Simulation summary

FeAlO3 (C2/m)
functional: r²SCAN+U, with faces that a learned potential relaxed and DFT didn't
formation energy of a 5 nm nanoparticle from MLIP-relaxed slabs (no DFT relaxation): -2.396 eV per atom

Fe₄B₆O₁₃ (I4̄2m)
functional: r²SCAN+U+rVV10, with faces that a learned potential relaxed and DFT didn't
formation energy of a 5 nm nanoparticle from MLIP-relaxed slabs (no DFT relaxation): -2.191 eV per atom